Calculated properties

Bi1 Na3 Pu2 Te6 in C2/m, monoclinic was studied in r²SCAN+rVV10, where its convex hull distance ΔE_hull equals 4 meV per atom, its crystal binding energy relative to isolated atoms equals 3.48 eV/atom, its density equals 6.53 g/cm^3 and its formation energy with SOC equals -1.078 eV/atom.